Computed values

crystal, symmetry, system, method, remark, result, measured
B20 NiSi, #198, ε_biax = -1% in the (001) plane, r²SCAN, -, D_calc 6.509 g/cm^3; avg. NN distance r_NN 2.332 Å; shortest Si nearest-neighbour distance 2.332 Å; longest Si–X distance (X = first-shell neighbor) 2.430 Å; out-of-plane strain normal to (001) 1.505 %, "unstrained NiSi (orthorhombic, Pnma): density 5.97 g/cm³ (calculated from X-ray lattice constants)"
Sr₂SeI₂, #164, -, PET-OMAD-S+D3(BJ) (machine-learned potential), -, shear modulus (VRH average) 12.33 GPa; VRH Young's modulus 31.69 GPa; elastic modulus C11 44.57 GPa; elastic modulus C12 16.13 GPa; elastic modulus C13 16.25 GPa; elastic modulus C33 35.82 GPa, -
BaRaPd2O6, P3m1, -, PET-MAD-S 1.6 (machine-learned potential), without LO-TO splitting, highest Γ-point phonon frequency 586 cm⁻¹, -
wurtzite-derived Zn₃MoN₄, -, -, PET-OMat-S (machine-learned potential), without LO-TO splitting, highest Γ-point phonon frequency 811 cm⁻¹, -
BeZnS2, Cm, -, GGA-PBEsol, -, incompressibility 87 GPa, -
La₃FeIn, #99, -, r2SCAN+rVV10, -, E_form -0.2 eV/atom, -
Ti₆BSb₂, #189, -, HSE, -, incompressibility 139 GPa, -
CaMg₂Sb₂, #164, ε_biax = +3% in the (0001) plane, GGA-PBEsol, without LO-TO splitting, highest Γ-point phonon frequency 237 cm⁻¹, -
HfAg₅, #123, ε_biax = -1% in the (001) plane, HSE, -, minimum optical phonon frequency ω_min at the Γ point (imaginary modes negative) 49.04 cm⁻¹, -
Ru₃Al₅, #99, -, HSE, -, computed band gap 0.0 eV, -
AuSn₂Sb, #166, -, PET-OMAD-S (machine-learned potential), -, elastic modulus C44 42.08 GPa; polycrystalline Poisson's ratio ν (Hill average) 0.356; longitudinal sound speed in the polycrystalline material 3.195 km/s; transverse sound velocity v_t of the polycrystalline aggregate 1.511 km/s; θ_D from elastic constants 173.1 K, -
CoNiCuAl₃, #156, ε_biax = -1.6% in the (112̄0) plane, HSE, -, density of electronic states g(E) within roughly 0.2 eV on either side of the Fermi level 0.272 states/eV per atom, -
W₄SiC₃, #42, -, PET-MAD-S 1.6 (machine-learned potential), -, incompressibility 321 GPa, -
Mo₂N, #194, -, HSE, -, computed band gap 0.0 eV, "Mo2N (phase not stated): band gap 0 eV (a metal, no gap)"
beta-Al2TiO5, Cmcm, +2% uniaxial strain along [001], PET-OMAD-S+D3(BJ) (machine-learned potential), -, mean atomic volume 10 Å3/atom, -
ZnAsS₃, #12, -, optB86b-vdW, doubtful: it includes the strain energy of another functional's geometry, E_form -0.3 eV/atom, -